At the r2SCAN+rVV10 level, the reaction [C4H9S]* + SiH3(NSi2H6) → NSi2H6* + [C4H9S]SiH3 at a full inhibitor layer of butanethiol (bound by BuSH → C4H9S* + ½ H2; 5.6 per nm²), less one molecule per cell, on pristine TiN(100) (1.78 nm² cell) (remark: not checked against measurements; a higher saddle may lie on the way; an unconfirmed saddle; its electronic state is in doubt; other bonds change too; the reference layer relaxed to a lower form) shows an activation barrier relative to the adsorbed state of 1.83 eV.
According to r2SCAN+rVV10, the reaction Si-H* + RuCp2 → Si-Ru(C5H5)* + CpH (RuCp2 = bis(cyclopentadienyl)ruthenium) on (101) surface of α-cristobalite SiO2 with 4.9 Si–H bonds per nm² (1.63 nm² cell) (remark: this method missed its lab check on barriers) has an activation barrier relative to the adsorbed state of 2.42 eV and a ΔE_TS (vs. separated reactants) of 1.94 eV.
At the HSE06-D3(BJ)//r2SCAN+rVV10 level, the reaction Ru(dmbd)(CO)2* + H2 → RuH(dmbd)(CO)2* + H* (with that H on an atom that held the fragment) on amorphous MoO3 with 4.1 OH per nm² (a model of molybdenum's native oxide), carrying the product of Ru(dmbd)(CO)3 → Ru(dmbd)(CO)2* + CO (1.46 nm² cell) (remark: not checked against measurements; from a constrained structure, not a true saddle; its electronic state is in doubt; one patch of a glass that a learned potential made; the adsorbed and transition states count from slightly different forms of the surface; the precursor's own reaction is doubtful; the reference surface relaxed to a lower form) shows an activation barrier relative to the adsorbed state of 0.80 eV.
According to optB88-vdW//r2SCAN+rVV10, the reaction OH* + OctSH → C8H17S* + H2O (OctSH = 1-octanethiol) on non-crystalline HfO2 with 6.7 surface OH groups per square nanometer (2.39 nm² cell) (remark: r2SCAN+rVV10 missed its lab check on barriers; a lower path may exist; one patch of a glass that a learned potential made) has an activation barrier relative to the adsorbed state of 0.62 eV and a ΔE_TS (vs. separated reactants) of -1.05 eV.
According to rev-vdW-DF2//r2SCAN+rVV10, the reaction Mo(cht)(CO)2* + H2 → Mo(cht)(CO)2(H2) (which leaves the surface) on β-Si3N4(0001) with 6.0 OH and 6.0 NH per nm², carrying the product of Mo(cht)(CO)3 → Mo(cht)(CO)2* + CO (1.50 nm² cell) (remark: not checked against measurements; the precursor's own reaction is doubtful; the slab has a lower form) has an activation barrier relative to the adsorbed state of 0.65 eV, a ΔE_TS (vs. separated reactants) of 0.58 eV, an energy change of reaction from isolated reactants to adsorbed products of 0.09 eV, a reaction energy to the fully separated products, referenced to the separated reactants of 0.64 eV and a gaseous product desorption energy of 0.55 eV.
According to ωB97M-V//r2SCAN+rVV10, the reaction Ru(C6H6)(chd·H)* + H2 → Ru(chd·H)(H2)* + C6H6 (with the co-reactant's H-H bond parted) on Si(100)-(2×1), with one H on each dimer atom, carrying the product of Si-H* + Ru(C6H6)(chd) → Si-Ru(C6H6)(chd·H)* (1.18 nm² cell) (remark: not checked against measurements; a higher saddle may lie on the way; a lower path may exist) has an activation barrier relative to the adsorbed state of 1.20 eV and a ΔE_TS (vs. separated reactants) of 1.09 eV.
At the r2SCAN+rVV10 level, the reaction Ta(NtBu)(NMe2)3 → C10H26N4Ta* + H* (by C-H scission; Ta(NtBu)(NMe2)3 = (tert-butylimido)tris(dimethylamido)tantalum) at a full inhibitor layer of (dimethylamino)trimethylsilane (bound by SiMe3(NMe2) → SiC5H14N* + ½ H2; 1.9 per nm²) on clean Ru(0001) (1.57 nm² cell) (remark: not checked against measurements; an unconfirmed saddle; the inhibitors move aside, over an unknown barrier) shows an activation barrier relative to the adsorbed state of 1.43 eV.